- H-covered GaN(000-1), neutral O atom on N's site, H on three top atoms in four, 1.05 nm² cell: r2SCAN+rVV10 (remark: its electronic state is in doubt; the polar slab has an unscreened field) mean length of the O atom's bonds to the host (in the top atomic layer (a threefold site)) 1.91 Å